Relaxed structures from a DFT study of interstitial C near the interface of nitrided SiO2 on the polar faces of 4H-SiC

They can include metastable forms and reference structures, such as a clean host or a free molecule. Learned potentials proposed many of the starting structures, and made any amorphous part.

A periodic cell (C84H3N13O62Si122, charge -1, net moment 1 μB), relaxed in r2SCAN:
284
Lattice="11.0972 0 0 -0.4268 11.089 0 -0.4669 -0.38 26.8402" pbc="T T T"
C 7.991 0.701 0.548
C 2.035 2.063 0.73
C 3.29 7.28 0.699
C 0.21 7.944 0.683
C 10.138 2.935 0.803
C 6.345 6.51 0.76
N 5.007 1.375 0.93
C 1.221 5.056 0.874
N 8.377 8.783 0.889
N 5.408 9.564 0.87
N 10.547 10.969 0.902
N 7.098 3.605 0.974
N 4.196 4.281 0.983
N 9.253 5.82 1.008
N 2.452 10.247 0.952
Si 9.731 1.133 1.31
Si 5.03 7.849 1.28
Si 1.996 8.547 1.33
Si 10.049 9.286 1.294
Si 7.106 10.007 1.253
Si 1.581 0.324 1.364
Si 6.685 1.898 1.35
Si 3.762 2.586 1.372
Si 0.769 3.33 1.433
Si 8.781 4.131 1.429
Si 5.845 4.773 1.44
Si 2.948 5.511 1.435
Si 8.052 7.073 1.405
Si 4.141 10.755 1.364
Si -0.155 6.247 1.465
C 9.684 1.131 3.216
C 6.71 1.854 3.244
C 4.993 7.77 3.198
C 1.992 8.493 3.229
C 10.125 9.236 3.21
C 7.128 10.026 3.186
C 1.577 0.376 3.253
C 3.714 2.589 3.266
C 0.746 3.332 3.299
C 8.831 4.085 3.298
C 5.856 4.825 3.306
C 2.883 5.56 3.301
C -0.12 6.285 3.317
C 7.98 7.055 3.28
C 4.142 10.731 3.252
Si 8.836 10.484 3.846
Si 6.276 0.138 3.879
Si 3.287 0.867 3.895
Si 0.299 1.602 3.888
Si 8.406 2.35 3.889
Si 5.427 3.087 3.903
Si 2.453 3.826 3.918
Si 10.546 4.559 3.923
Si 7.556 5.326 3.922
Si 4.583 6.061 3.908
Si 1.59 6.784 3.91
Si 9.689 7.536 3.905
Si 6.698 8.295 3.86
Si 3.709 9.003 3.864
Si 0.721 9.736 3.874
C 6.271 0.136 5.78
C 3.286 0.872 5.788
C 0.296 1.605 5.778
C 8.407 2.349 5.782
C 5.428 3.092 5.79
C 2.444 3.833 5.799
C 10.544 4.568 5.801
C 7.553 5.323 5.801
C 4.576 6.062 5.794
C 1.583 6.79 5.798
C 9.683 7.535 5.791
C 6.69 8.281 5.768
C 3.706 9.002 5.772
C 0.722 9.734 5.772
C 8.831 10.478 5.752
Si 1.576 0.368 6.399
Si 9.684 1.108 6.393
Si 6.702 1.858 6.416
Si 3.723 2.599 6.413
Si 0.731 3.334 6.408
Si 8.828 4.083 6.406
Si 5.847 4.823 6.422
Si 2.871 5.563 6.417
Si -0.133 6.303 6.41
Si 7.972 7.049 6.417
Si 4.989 7.784 6.418
Si 2.003 8.512 6.422
Si 10.112 9.257 6.41
Si 7.122 9.997 6.405
Si 4.136 10.727 6.413
C 1.576 0.365 8.276
C 9.681 1.104 8.269
C 6.697 1.862 8.303
C 3.724 2.604 8.289
C 0.728 3.338 8.285
C 8.818 4.089 8.275
C 5.838 4.822 8.309
C 2.87 5.564 8.294
C -0.141 6.309 8.284
C 7.97 7.045 8.308
C 4.982 7.779 8.309
C 1.997 8.512 8.319
C 10.109 9.26 8.301
C 7.117 9.995 8.297
C 4.131 10.727 8.309
Si -0.125 -0.105 8.933
Si 7.976 0.629 8.934
Si 4.987 1.367 8.941
Si 2.025 2.079 8.889
Si 10.085 2.839 8.863
Si 7.121 3.594 8.936
Si 1.155 5.097 8.891
Si 9.258 5.807 8.931
Si 6.259 6.548 8.946
Si 8.401 8.773 8.938
Si 4.133 4.328 8.951
Si 3.278 7.281 8.962
Si 0.282 8.023 8.952
Si 5.41 9.496 8.95
Si 2.421 10.237 8.957
C 2.031 2.07 10.746
C 10.076 2.839 10.707
C 1.154 5.11 10.749
C -0.121 -0.096 10.832
C 7.975 0.635 10.827
C 4.978 1.368 10.832
C 7.124 3.6 10.826
C 9.259 5.805 10.828
C 6.254 6.547 10.838
C 8.397 8.78 10.827
C 5.4 9.486 10.849
C 4.13 4.331 10.858
C 3.264 7.275 10.868
C 0.265 8.021 10.856
C 2.411 10.233 10.865
Si 0.72 3.338 11.153
Si 9.698 1.147 11.431
Si 6.685 1.874 11.444
Si 8.854 4.067 11.433
Si 7.97 7.047 11.434
Si 1.576 0.397 11.507
Si 3.689 2.602 11.469
Si 5.848 4.823 11.483
Si 2.829 5.546 11.503
Si -0.131 6.279 11.491
Si 4.968 7.757 11.51
Si 1.966 8.502 11.497
Si 10.099 9.283 11.476
Si 7.106 10.001 11.463
Si 4.127 10.729 11.473
C 0.722 3.334 12.875
C 9.714 1.179 13.316
C 6.667 1.885 13.306
C 8.889 4.053 13.338
C 7.97 7.052 13.289
C 7.096 10.012 13.347
C 3.671 2.614 13.374
C 5.883 4.832 13.393
C 2.805 5.513 13.444
C -0.137 6.257 13.438
C 4.943 7.732 13.436
C 1.94 8.5 13.375
C 10.08 9.313 13.373
C 4.124 10.718 13.359
C 1.574 0.422 13.49
Si 0.341 1.843 13.898
Si 8.393 2.363 13.915
Si 2.196 3.741 13.899
Si -0.389 4.388 13.9
Si 7.643 5.323 13.917
Si 9.65 7.574 13.941
Si 8.788 10.571 13.947
Si 6.247 0.164 13.966
Si 3.319 0.89 14.017
Si 5.407 3.126 13.999
Si 6.684 8.266 13.984
Si 3.649 8.998 13.955
Si 4.535 5.966 14.073
Si 1.551 6.758 14.107
Si 0.671 9.754 14.079
C 0.714 3.3 15.195
O 8.379 2.217 15.539
O 7.936 5.407 15.529
H 6.704 8.258 15.463
O 3.634 0.972 15.635
N 9.45 7.725 15.631
O 3.406 9.002 15.57
O 8.567 10.8 15.57
N 6.305 0.416 15.701
O 4.541 5.675 15.709
N 5.362 3.101 15.754
N 0.625 9.461 15.812
N 1.619 6.861 15.882
Si 7.925 0.794 16.24
Si 5.057 1.46 16.311
H 0.694 3.277 16.284
Si 2.036 8.533 16.326
Si 8.982 6.275 16.412
Si 5.006 4.487 16.747
O 10.384 5.45 16.674
Si 10.296 8.813 16.698
Si 0.583 6.327 17.183
O 6.125 5.149 17.719
O -0.018 7.754 17.709
O 7.848 1.145 17.785
O 3.906 3.922 17.84
O 8.272 6.664 17.771
O 4.885 1.509 17.917
O 2.479 8.636 17.854
C 9.296 9.623 17.996
O 7.988 9.885 18.018
Si 6.908 6.303 18.54
O 1.152 5.714 18.596
O 6.036 7.648 18.688
O 0.537 0.392 18.811
Si 4.017 2.59 18.78
O 2.554 1.974 19.056
Si 7.779 0.26 19.178
Si 2.523 8.855 19.442
Si 10.065 10.47 19.404
O 6.045 10.338 19.462
Si 1.848 0.69 19.696
Si 5.607 8.802 19.748
O 2.315 10.431 19.733
O 9.233 0.209 19.959
O 7.446 5.747 19.952
Si 0.681 6.384 20.036
O 4.016 8.586 19.961
O 7.317 1.61 20.132
O 10.149 6.161 20.145
O 1.431 7.843 20.113
O 4.652 2.855 20.23
Si 8.816 5.415 20.749
O 8.944 3.788 20.807
O -0.36 9.798 20.762
O 6.263 8.371 21.166
O 1.398 0.915 21.257
Si 7.917 2.583 21.258
O 1.222 5.649 21.387
Si 5.173 2.608 21.734
O 6.602 3.339 21.899
Si 0.246 10.714 21.958
O 5.412 1.056 22.16
O 8.586 6.003 22.236
O 7.77 10.274 22.156
O 8.629 1.764 22.488
Si 6.68 9.146 22.5
O 4.035 3.128 22.761
O 10.598 0.095 22.943
O 1.322 9.918 22.875
Si 9.01 0.285 23.003
Si 1.318 5.769 22.988
O 5.424 9.824 23.261
Si 5.327 0.23 23.538
O 1.855 4.36 23.543
Si 7.739 6.519 23.486
O 2.368 6.91 23.451
O 7.338 8.067 23.468
O 6.399 5.626 23.681
O -0.072 6.116 23.733
O 3.785 0.181 23.951
Si 3.209 3.645 24.031
Si 2.092 10.337 24.23
O 8.595 -0.026 24.569
O 4.609 7.289 24.71
O 6.149 0.901 24.788
O 4.195 4.662 24.817
Si 5.308 5.827 24.839
O 8.643 6.462 24.811
Si 3.011 7.491 24.803
O 2.6 9.021 24.997
O 2.664 2.518 25.063
Si 10.147 6.029 25.086
O 1.56 0.108 25.199
O -0.031 2.13 25.223
O 8.299 2.356 25.348
Si 7.612 0.862 25.502
O 10.034 4.448 25.473
Si 1.45 1.644 25.694
Si 9.76 2.894 25.82
O 2.536 6.661 26.128
O -0.286 7.138 26.114
O 6.146 5.841 26.218
H 0.803 4.679 26.624

A periodic cell (C84H3N13O62Si122, charge +2), relaxed in r2SCAN:
284
Lattice="11.0972 0 0 -0.4268 11.089 0 -0.4669 -0.38 26.8402" pbc="T T T"
C 7.997 0.674 0.565
C 2.037 2.05 0.699
C 3.29 7.292 0.72
C 0.205 7.935 0.687
C 10.129 2.925 0.796
C 6.333 6.516 0.795
N 5.012 1.368 0.918
C 1.216 5.051 0.856
N 8.378 8.773 0.889
N 5.41 9.553 0.873
N 2.453 10.238 0.934
N 10.55 10.961 0.894
N 7.1 3.601 0.964
N 4.199 4.278 0.972
N 9.254 5.816 0.994
Si 9.739 1.119 1.329
Si 5.028 7.853 1.322
Si 1.994 8.546 1.349
Si 10.048 9.279 1.305
Si 7.108 9.987 1.279
Si 1.583 0.313 1.366
Si 6.685 1.894 1.358
Si 3.768 2.581 1.37
Si 0.768 3.325 1.425
Si 8.779 4.128 1.438
Si 2.947 5.507 1.431
Si 8.054 7.068 1.42
Si 4.144 10.749 1.371
Si 5.846 4.766 1.455
Si -0.156 6.241 1.474
C 1.583 0.374 3.25
C 9.689 1.126 3.221
C 6.715 1.849 3.244
C 4.994 7.77 3.22
C 1.991 8.494 3.237
C 10.129 9.233 3.213
C 7.133 10.019 3.196
C 3.716 2.585 3.259
C 0.75 3.328 3.288
C 8.836 4.082 3.299
C 5.86 4.82 3.312
C 2.885 5.56 3.294
C -0.116 6.282 3.319
C 7.984 7.049 3.287
C 4.145 10.728 3.253
Si 6.28 0.134 3.886
Si 3.291 0.865 3.897
Si 0.306 1.6 3.89
Si 8.412 2.348 3.896
Si 5.43 3.082 3.907
Si 2.457 3.824 3.916
Si 10.552 4.556 3.926
Si 7.562 5.321 3.932
Si 4.585 6.056 3.917
Si 1.594 6.782 3.915
Si 9.694 7.533 3.914
Si 6.704 8.29 3.876
Si 3.71 9.004 3.878
Si 0.723 9.736 3.882
Si 8.842 10.48 3.856
C 6.281 0.134 5.785
C 3.294 0.871 5.79
C 0.305 1.606 5.78
C 8.417 2.349 5.787
C 5.436 3.09 5.793
C 2.451 3.832 5.797
C 10.553 4.567 5.804
C 7.562 5.321 5.809
C 4.583 6.059 5.8
C 1.591 6.788 5.803
C 9.693 7.534 5.798
C 6.7 8.278 5.779
C 3.714 9.002 5.781
C 0.73 9.735 5.778
C 8.841 10.477 5.76
Si 1.585 0.369 6.401
Si 9.695 1.108 6.397
Si 6.712 1.857 6.418
Si 3.731 2.599 6.413
Si 0.74 3.334 6.41
Si 8.839 4.082 6.411
Si 5.856 4.821 6.426
Si 2.879 5.561 6.42
Si -0.123 6.302 6.415
Si 7.984 7.047 6.425
Si 4.998 7.781 6.423
Si 2.01 8.512 6.426
Si 10.121 9.255 6.417
Si 7.133 9.996 6.411
Si 4.145 10.728 6.415
C 1.588 0.366 8.283
C 9.696 1.105 8.277
C 6.713 1.864 8.308
C 3.737 2.606 8.292
C 0.741 3.34 8.292
C 8.834 4.092 8.286
C 5.853 4.824 8.316
C 2.882 5.564 8.301
C -0.128 6.311 8.294
C 7.987 7.046 8.319
C 4.998 7.779 8.317
C 2.009 8.513 8.327
C 10.123 9.26 8.313
C 7.133 9.995 8.306
C 4.145 10.729 8.312
Si -0.112 -0.106 8.937
Si 7.992 0.63 8.933
Si 5.002 1.37 8.934
Si 2.038 2.082 8.886
Si 10.1 2.84 8.868
Si 7.137 3.595 8.936
Si 1.167 5.099 8.895
Si 9.274 5.809 8.939
Si 6.279 6.549 8.95
Si 8.416 8.773 8.946
Si 5.426 9.498 8.947
Si 4.15 4.33 8.95
Si 3.292 7.283 8.959
Si 0.296 8.024 8.957
Si 2.435 10.239 8.953
C 2.046 2.075 10.749
C 10.093 2.841 10.72
C -0.106 -0.099 10.849
C 7.994 0.636 10.834
C 4.997 1.374 10.831
C 7.146 3.603 10.834
C 1.168 5.115 10.762
C 9.279 5.811 10.849
C 8.417 8.781 10.848
C 4.154 4.335 10.866
C 6.284 6.552 10.853
C 3.285 7.279 10.872
C 0.285 8.024 10.876
C 5.42 9.492 10.851
C 2.43 10.237 10.869
Si 0.737 3.341 11.154
Si 9.715 1.148 11.434
Si 6.705 1.876 11.433
Si 8.873 4.072 11.434
Si 1.594 0.402 11.495
Si 3.706 2.604 11.455
Si 5.877 4.829 11.482
Si 2.849 5.549 11.49
Si -0.114 6.286 11.503
Si 7.997 7.052 11.458
Si 4.993 7.762 11.492
Si 1.992 8.507 11.49
Si 10.117 9.28 11.488
Si 7.124 10.006 11.46
Si 4.148 10.738 11.456
C 0.742 3.338 12.882
C 9.732 1.178 13.337
C 6.691 1.889 13.307
C 8.004 7.064 13.341
C 3.688 2.614 13.367
C 8.915 4.063 13.354
C 5.92 4.839 13.413
C 2.831 5.516 13.438
C 4.975 7.739 13.421
C 1.976 8.51 13.388
C 10.104 9.307 13.418
C 7.115 10.018 13.358
C 4.146 10.732 13.351
C 1.593 0.427 13.492
C -0.116 6.268 13.492
Si 6.262 0.17 13.949
Si 0.363 1.847 13.901
Si 8.415 2.376 13.901
Si 2.22 3.743 13.893
Si -0.362 4.387 13.907
Si 3.7 9.011 13.92
Si 3.333 0.893 14.006
Si 5.42 3.124 13.959
Si 7.689 5.332 13.952
Si 4.56 5.982 14.038
Si 9.673 7.58 14.011
Si 6.701 8.275 13.989
Si 8.808 10.567 13.951
Si 1.594 6.764 14.088
Si 0.706 9.769 14.057
C 0.743 3.299 15.204
O 8.392 2.235 15.545
H 6.708 8.269 15.473
O 3.63 0.953 15.647
O 8.066 5.426 15.575
O 3.52 9.026 15.555
O 8.57 10.762 15.6
N 6.313 0.426 15.715
N 5.336 3.086 15.72
O 4.546 5.714 15.69
N 9.514 7.741 15.772
N 0.709 9.484 15.822
N 1.712 6.896 15.897
Si 7.941 0.802 16.166
Si 5.046 1.464 16.289
H 0.726 3.269 16.294
Si 2.149 8.573 16.27
Si 9.093 6.236 16.512
Si 4.997 4.482 16.644
Si -0.61 8.802 16.721
O 10.522 5.446 16.786
Si 0.718 6.353 17.181
O 6.22 5.035 17.555
O 8.008 0.995 17.749
O 3.93 4.022 17.825
O 0.096 7.747 17.783
O 2.538 8.742 17.818
O 4.893 1.569 17.925
O 9.75 9.696 17.887
O 8.412 6.412 17.983
Si 6.897 6.131 18.472
O 6.117 7.538 18.552
O 0.587 0.582 18.679
O 1.335 5.811 18.659
Si 4.059 2.701 18.751
O 2.578 2.194 19.126
O 6.495 10.13 19.143
Si 7.822 0.362 19.189
Si 10.187 10.565 19.167
Si 2.762 9.131 19.331
Si 1.861 0.869 19.635
Si 5.831 8.732 19.592
O 2.409 10.663 19.632
O 9.296 0.132 19.797
O 4.263 8.918 19.783
O 6.96 5.5 19.977
Si 1.223 6.607 20.037
O 7.26 1.518 20.183
O 4.763 2.976 20.201
O 10.418 7.033 20.179
O 1.884 8.029 20.196
C 9.451 7.635 20.267
O -0.242 9.839 20.508
O 8.815 3.66 20.818
O 6.374 8.299 21.045
O 1.329 0.986 21.176
Si 7.697 4.797 21.174
Si 7.971 2.358 21.331
O 1.164 5.798 21.392
Si 5.124 2.762 21.74
O 6.697 3.502 21.817
Si 0.279 10.708 21.821
O 7.821 10.167 22.118
O 5.587 1.306 22.234
O 8.251 5.847 22.232
Si 6.65 9.099 22.41
O 8.61 1.605 22.561
O 4.023 3.326 22.729
O 1.386 9.946 22.713
O 10.606 -0.045 22.826
Si 1.221 5.836 23.042
O 5.366 9.893 22.973
Si 9.043 0.104 23.073
Si 5.356 0.27 23.484
O 1.774 4.398 23.472
O 2.242 6.986 23.489
O 7.172 8.023 23.457
Si 7.576 6.486 23.584
O 3.784 0.288 23.735
O 6.265 5.551 23.736
O -0.215 6.12 23.692
Si 3.113 3.707 24.035
Si 2.118 10.412 24.098
O 8.623 -0.171 24.608
O 4.555 7.31 24.62
O 6.189 0.748 24.783
O 8.571 6.471 24.811
Si 2.976 7.58 24.805
O 4.043 4.713 24.872
Si 5.181 5.845 24.902
O 2.687 9.142 24.879
O 2.612 2.519 24.979
O 1.558 0.139 25.058
Si 10.073 6.01 25.118
O -0.056 2.118 25.191
O 8.309 2.247 25.303
O 9.953 4.417 25.417
Si 7.639 0.759 25.552
Si 1.423 1.635 25.674
Si 9.734 2.858 25.825
O 2.512 6.782 26.13
O -0.326 7.119 26.101
O 6.066 5.891 26.226
H 0.792 4.681 26.606

A periodic cell (C84H3N13O62Si122, charge +1, net moment 1 μB), relaxed in r2SCAN:
284
Lattice="11.0972 0 0 -0.4268 11.089 0 -0.4669 -0.38 26.8402" pbc="T T T"
C 7.979 0.681 0.544
C 2.018 2.05 0.712
C 3.278 7.28 0.721
C 0.201 7.937 0.678
C 10.117 2.933 0.794
C 6.327 6.507 0.776
N 5 1.371 0.92
C 1.208 5.05 0.863
N 8.368 8.775 0.886
N 5.398 9.555 0.871
N 2.443 10.243 0.944
N 10.539 10.963 0.897
N 7.089 3.602 0.971
N 4.188 4.279 0.975
N 9.244 5.816 0.999
Si 9.723 1.125 1.313
Si 6.676 1.895 1.35
Si 5.02 7.847 1.301
Si 1.986 8.546 1.341
Si 10.04 9.281 1.295
Si 7.097 9.994 1.264
Si 1.57 0.316 1.368
Si 3.753 2.582 1.365
Si 0.754 3.325 1.426
Si 8.768 4.13 1.435
Si 2.936 5.505 1.439
Si 8.043 7.068 1.409
Si 4.133 10.751 1.367
Si 5.836 4.767 1.451
Si -0.165 6.242 1.467
C 9.679 1.129 3.214
C 6.707 1.851 3.241
C 4.989 7.769 3.21
C 1.986 8.494 3.235
C 10.122 9.234 3.209
C 7.125 10.023 3.189
C 1.574 0.375 3.254
C 3.708 2.587 3.26
C 0.741 3.33 3.292
C 8.828 4.085 3.3
C 5.851 4.822 3.311
C 2.877 5.559 3.301
C -0.123 6.285 3.316
C 7.976 7.052 3.282
C 4.138 10.73 3.253
Si 8.835 10.483 3.848
Si 6.274 0.137 3.881
Si 3.284 0.866 3.895
Si 0.296 1.602 3.888
Si 8.404 2.35 3.892
Si 5.423 3.084 3.903
Si 2.449 3.824 3.917
Si 10.544 4.559 3.924
Si 7.554 5.325 3.927
Si 4.579 6.058 3.913
Si 1.587 6.784 3.913
Si 9.687 7.535 3.908
Si 6.697 8.293 3.868
Si 3.706 9.004 3.871
Si 0.717 9.736 3.879
C 6.277 0.138 5.783
C 3.29 0.874 5.79
C 0.3 1.609 5.779
C 8.413 2.352 5.785
C 5.432 3.093 5.792
C 2.447 3.835 5.799
C 10.549 4.571 5.803
C 7.558 5.326 5.807
C 4.58 6.064 5.799
C 1.587 6.792 5.802
C 9.688 7.538 5.795
C 6.696 8.283 5.775
C 3.71 9.005 5.778
C 0.726 9.737 5.777
C 8.837 10.48 5.756
Si 1.581 0.372 6.4
Si 9.691 1.111 6.395
Si 6.708 1.861 6.416
Si 3.728 2.602 6.413
Si 0.736 3.338 6.409
Si 8.834 4.086 6.409
Si 5.852 4.825 6.424
Si 2.876 5.565 6.419
Si -0.128 6.307 6.413
Si 7.98 7.052 6.422
Si 4.995 7.786 6.421
Si 2.007 8.515 6.425
Si 10.117 9.259 6.414
Si 7.13 10 6.407
Si 4.142 10.731 6.413
C 1.587 0.372 8.282
C 9.694 1.11 8.276
C 6.711 1.869 8.307
C 3.736 2.612 8.292
C 0.74 3.345 8.291
C 8.832 4.097 8.284
C 5.852 4.829 8.315
C 2.881 5.57 8.3
C -0.129 6.317 8.293
C 7.985 7.052 8.318
C 4.997 7.785 8.316
C 2.009 8.519 8.326
C 10.121 9.266 8.311
C 7.132 10 8.305
C 4.144 10.734 8.312
Si -0.113 -0.1 8.937
Si 7.991 0.635 8.934
Si 5.002 1.375 8.936
Si 2.037 2.087 8.886
Si 10.099 2.845 8.867
Si 7.136 3.6 8.936
Si 1.167 5.105 8.894
Si 9.273 5.815 8.937
Si 6.278 6.555 8.95
Si 8.416 8.779 8.947
Si 5.426 9.504 8.947
Si 4.149 4.336 8.951
Si 3.292 7.289 8.959
Si 0.296 8.03 8.957
Si 2.435 10.245 8.954
C 2.049 2.082 10.749
C 10.095 2.846 10.717
C -0.103 -0.09 10.848
C 7.996 0.644 10.835
C 5 1.382 10.832
C 7.147 3.609 10.833
C 1.17 5.122 10.759
C 9.282 5.818 10.846
C 8.419 8.79 10.848
C 4.155 4.344 10.866
C 6.286 6.559 10.852
C 3.287 7.287 10.871
C 0.287 8.033 10.874
C 5.423 9.499 10.852
C 2.433 10.245 10.869
Si 0.739 3.348 11.154
Si 9.717 1.155 11.437
Si 6.707 1.884 11.439
Si 8.876 4.077 11.432
Si 1.597 0.409 11.5
Si 3.709 2.613 11.459
Si 5.879 4.836 11.486
Si 2.85 5.557 11.492
Si -0.111 6.293 11.502
Si 8 7.06 11.457
Si 4.996 7.769 11.495
Si 1.994 8.516 11.493
Si 10.121 9.29 11.491
Si 7.127 10.014 11.466
Si 4.152 10.746 11.46
C 0.747 3.346 12.88
C 9.736 1.187 13.338
C 6.695 1.898 13.311
C 8.921 4.068 13.344
C 8.012 7.073 13.337
C 3.693 2.625 13.369
C 5.925 4.849 13.414
C 2.832 5.527 13.436
C 4.979 7.746 13.422
C 1.98 8.521 13.386
C 10.111 9.322 13.416
C 7.12 10.026 13.363
C 4.155 10.742 13.353
C 1.599 0.436 13.494
C -0.109 6.277 13.483
Si 0.368 1.856 13.903
Si 8.419 2.383 13.907
Si 2.224 3.754 13.894
Si -0.359 4.397 13.904
Si 7.7 5.339 13.948
Si 3.704 9.02 13.921
Si 6.27 0.182 13.965
Si 3.341 0.904 14.008
Si 5.426 3.135 13.972
Si 4.561 5.987 14.042
Si 9.687 7.593 14.003
Si 6.707 8.281 13.99
Si 8.811 10.578 13.963
Si 1.598 6.779 14.097
Si 0.713 9.777 14.071
C 0.744 3.311 15.203
O 8.4 2.249 15.548
H 6.717 8.268 15.474
O 3.639 0.965 15.641
O 8.103 5.422 15.558
O 3.528 9.04 15.552
O 8.57 10.782 15.606
N 6.324 0.444 15.726
N 5.345 3.101 15.729
O 4.53 5.711 15.685
N 9.549 7.751 15.749
N 0.722 9.494 15.833
N 1.714 6.917 15.894
Si 7.951 0.823 16.199
Si 5.049 1.477 16.303
H 0.728 3.282 16.291
Si 2.165 8.588 16.288
Si 9.118 6.256 16.492
Si 4.991 4.494 16.664
Si -0.601 8.805 16.736
O 10.539 5.465 16.811
Si 0.757 6.357 17.209
O 6.199 5.103 17.555
O 8.028 1.041 17.776
O 3.935 4.014 17.832
O 0.095 7.745 17.807
O 2.57 8.75 17.826
O 4.878 1.567 17.925
O 8.374 6.528 17.894
O 9.731 9.69 17.875
Si 6.89 6.221 18.441
O 6.103 7.62 18.541
O 1.473 5.852 18.623
O 0.571 0.547 18.663
Si 4.032 2.689 18.768
O 2.527 2.192 19.069
O 6.513 10.215 19.164
Si 10.182 10.526 19.179
Si 7.848 0.449 19.25
Si 2.796 9.153 19.347
Si 1.838 0.865 19.617
Si 5.863 8.812 19.603
O 2.415 10.685 19.606
O 9.312 0.116 19.819
O 4.304 9.011 19.804
O 7.088 5.597 19.936
O 9.734 5.855 20.038
Si 1.223 6.659 20.02
O 7.319 1.614 20.227
O 4.702 2.919 20.217
C 10.441 6.83 20.223
O 1.978 8.043 20.217
O -0.225 9.801 20.497
O 8.776 3.733 20.944
Si 8.32 5.258 20.869
O 6.44 8.34 21.036
O 1.314 0.967 21.162
O 1.283 5.787 21.38
Si 7.83 2.513 21.468
Si 5.066 2.611 21.757
Si 0.264 10.685 21.806
O 6.521 3.288 22.045
O 5.328 1.048 22.103
O 7.677 10.313 22.142
O 8.379 6.069 22.219
Si 6.625 9.132 22.428
O 8.644 1.699 22.582
O 3.905 3.13 22.727
O 1.366 9.955 22.74
O 10.565 -0.077 22.782
Si 1.271 5.812 23.019
O 5.271 9.763 23.033
Si 9.019 0.19 23.052
Si 5.284 0.174 23.468
O 1.761 4.37 23.507
O 2.313 6.934 23.488
O 7.233 8.113 23.486
Si 7.62 6.568 23.562
O 6.31 5.645 23.703
O -0.165 6.129 23.678
O 3.765 0.198 23.945
Si 3.11 3.656 24.025
Si 2.049 10.363 24.165
O 8.674 -0.108 24.613
O 6.214 0.748 24.677
O 4.56 7.318 24.712
O 4.101 4.683 24.78
O 8.601 6.499 24.808
Si 2.966 7.532 24.832
Si 5.214 5.84 24.869
O 2.595 2.523 25.042
O 2.532 9.057 24.954
O 1.482 0.122 25.098
Si 10.101 6.027 25.088
O -0.081 2.129 25.198
O 8.271 2.294 25.326
O 9.962 4.44 25.422
Si 7.627 0.784 25.507
Si 1.393 1.632 25.683
Si 9.714 2.882 25.817
O 2.508 6.694 26.143
O -0.306 7.124 26.097
O 6.078 5.835 26.221
H 0.789 4.678 26.613
